Simulation summary

At the DFT-r2SCAN level, a (010) slab of HfTiNiSi3 (Amm2) (t_film = 5.6 Å) shows a work function φ of 4.46 eV.
According to DFT-r2SCAN, a chlorine dopant on a selenium site in InAlSe2 (I4/mcm) (on 1 of 16 sublattice sites) has an electronic DOS in a window of about ±0.4 eV centered on the Fermi energy of 0.046 states/eV per atom.
According to DFT-r2SCAN, a neutral platinum-on-titanium antisite (site 1 of 2) in Ti3NbPt12 (P4/mmm) (periodic cell with 32 atoms) has an electronic DOS in a window of about ±0.4 eV centered on the Fermi energy of 0.562 states/eV per atom.
According to HSEsol, Sr2Pd2Au2As2BiSb (Imma) has a mean atomic volume of 22.7 Å^3/atom.
At the DFT (LDA) level, a chlorine dopant on a selenium site (site 1 of 2) in Y4ZnSe3 (I4/mmm) (on 1 of 12 sublattice sites) shows an electronic DOS in a window of about ±0.4 eV centered on the Fermi energy of 0.491 states/eV per atom.
At the HISS level, a (001) slab of CdSe (P42/mnm) (t_film = 8.6 Å) shows a theoretical direct band gap of 2.732 eV. In the lab, bulk CdSe (hexagonal, P63mc) shows a band gap of 1.7 eV.
According to SevenNet-0 (machine-learned potential), a neutral vacancy on the sulfur sublattice (site 3 of 4) in K2B2S7 (P-1) (44-atom cell, chemical potentials of the pure elements) has an E_form of 0.38 eV.
According to DFT-PBEsol, a neutral nickel-on-indium antisite in NiAu2In (P4/mmm) (32-atom cell, chemical potentials of the pure elements) has an E_form of 0.77 eV.